Zn$_{2}$CaSb$_{2}$ in P$\bar{3}$m1, #164 by HSEsol -> E$_{form}$ -0.56 eV atom⁻¹
RuZnN$_{2}$(111) in I$\bar{4}$2d, #122 by r²SCAN -> E$_{surf}$ 1.19 J m⁻²